First-principles data

| formula | symmetry | method | remark | result |
|---|---|---|---|---|
| Na2Ca2PAs | P4mm | vdW-DF3-opt1 | doubtful | hole effective mass m_h* harmonically averaged over directions 3.144 m_e |
| Cd3PbSeTe3 | R3m, No. 160 | DFT-LDA | - | hole effective mass m_h* harmonically averaged over directions 0.430 m_e |
| SrBe2PAs | I4mm | GGA-PBEsol | - | hole effective mass m_h* harmonically averaged over directions 0.174 m_e |
| LaRhTe | F-43m, No. 216 | r²SCAN | - | hole effective mass m_h* harmonically averaged over directions 0.220 m_e |
| BaGaAlS4 | P4/nbm | r²SCAN | - | hole effective mass m_h* harmonically averaged over directions 0.768 m_e |
| YGa2AlN4 | I-4 | GAM | - | hole effective mass m_h* harmonically averaged over directions 1.841 m_e |
| AgSe2Y | P-3m1, No. 164 | DFT-LDA | - | hole effective mass m_h* harmonically averaged over directions 0.262 m_e |
| HfPbSe3 | P-1, No. 2 | AM05 | - | hole effective mass m_h* harmonically averaged over directions 0.726 m_e |
| Mg2STe4Zn3 | R3m, No. 160 | rev-vdW-DF2 | - | hole effective mass m_h* harmonically averaged over directions 0.244 m_e |
| HgMg3O4 | Cmmm, No. 65 | PBEsol+D3 | doubtful | hole effective mass m_h* harmonically averaged over directions 0.899 m_e |
| HfI6V | P-31m, No. 162 | rVV10 | not the ground state; doubtful: the gap is so narrow that the bands may be inverted | hole effective mass m_h* harmonically averaged over directions 1.231 m_e |
| YSc2AlN4 | R-3m | r2SCAN+D3(BJ)-ATM | - | hole effective mass m_h* harmonically averaged over directions 0.419 m_e |
| LaS2Tl | R3m, No. 160 | r²SCAN | - | hole effective mass m_h* harmonically averaged over directions 0.482 m_e |
| BiCd2O6Sb | R-3, No. 148 | r2SCAN+rVV10 | - | hole effective mass m_h* harmonically averaged over directions 1.333 m_e |
| Be2N3P | Cmc2_1, No. 36 | optB86b-vdW | - | hole effective mass m_h* harmonically averaged over directions 0.989 m_e |
| SrCa2Bi2 | P-3m1 | GGA-PBEsol | - | hole effective mass m_h* harmonically averaged over directions 0.232 m_e; Hill shear modulus 15.41 GPa; E_VRH 39.40 GPa; elastic stiffness coefficient c11 53.84 GPa; elastic stiffness coefficient c12 24.04 GPa |
| Hf2N2Te | Immm, No. 71 | GGA-PBEsol | doubtful: two programs disagree under PBEsol | hole effective mass m_h* harmonically averaged over directions 0.652 m_e |
| GaAl2P2Sb | I-4m2 | DFT-LDA | - | hole effective mass m_h* harmonically averaged over directions 0.214 m_e |
| Cu2InLaO4 | P-3m1, No. 164 | r2SCAN+rVV10 | doubtful | hole effective mass m_h* harmonically averaged over directions 3.621 m_e |
| C8Ca3Mg | Immm, No. 71 | r²SCAN | doubtful | hole effective mass m_h* harmonically averaged over directions 1.404 m_e |
| CdHgMgSe3 | Cm, No. 8 | GGA-PBEsol | - | hole effective mass m_h* harmonically averaged over directions 0.190 m_e; Hill shear modulus 14.71 GPa; E_VRH 40.18 GPa; VRH Poisson's ratio 0.366; polycrystalline longitudinal elastic wave velocity v_l 3.476 km/s |
| Ba2MgS3 | P-3m1, No. 164 | mBEEF | - | hole effective mass m_h* harmonically averaged over directions 0.666 m_e |
| O4ScTa | Cmmm, No. 65 | r²SCAN | - | hole effective mass m_h* harmonically averaged over directions 2.079 m_e |
| Br2Cl4MnRb2 | I4/mmm, No. 139 | rSCAN | doubtful | hole effective mass m_h* harmonically averaged over directions 1.512 m_e |
| Mg2CaI6 | C2/m | r2SCAN+D3(BJ) | - | hole effective mass m_h* harmonically averaged over directions 0.691 m_e |
| MgO4W | Cmcm, No. 63 | optPBE-vdW | - | hole effective mass m_h* harmonically averaged over directions 1.525 m_e; Hill shear modulus 41.65 GPa; E_VRH 101.9 GPa; VRH Poisson's ratio 0.224; polycrystalline longitudinal elastic wave velocity v_l 4.601 km/s |
| C3Si2Ti | P6_3mc, No. 186 | r²SCAN | - | hole effective mass m_h* harmonically averaged over directions 0.702 m_e |
| Ga2O4Sr | C2, No. 5 | GGA-PBEsol | - | hole effective mass m_h* harmonically averaged over directions 1.224 m_e; Hill shear modulus 34.49 GPa; E_VRH 88.63 GPa; VRH Poisson's ratio 0.285; polycrystalline longitudinal elastic wave velocity v_l 4.892 km/s |
| Mg2HgCd3S3Te3 | P31m | r²SCAN | - | hole effective mass m_h* harmonically averaged over directions 0.373 m_e; maximum phonon frequency at Γ (simulation cell) 351.0 1/cm; ΔE_mix vs. P3m1 MgCdSTe and P3m1 HgCdSTe 0.083 meV atom⁻¹ |
| Cs2N2S | R-3m, No. 166 | WC | - | hole effective mass m_h* harmonically averaged over directions 1.785 m_e |
| BaSiSr | P4_2/mmc, No. 131 | HLE17 | - | hole effective mass m_h* harmonically averaged over directions 0.716 m_e |
| C5Si4Zr | P3m1, No. 156 | SCAN+rVV10 | doubtful | hole effective mass m_h* harmonically averaged over directions 0.689 m_e |